Calculated properties

* ordered Na0.5Li0.5TiHF6 [C2/c, No. 15]: r2SCAN meta-GGA bulk modulus B0 28 GPa
* AlSn3Sb3 [R3m, No. 160]: r2SCAN+rVV10 ρ_calc 5.67 g/cm^3, energy relative to competing phases 108 meV per atom, E_coh 3.19 eV per atom, density of states at the Fermi level 0.33 per eV per atom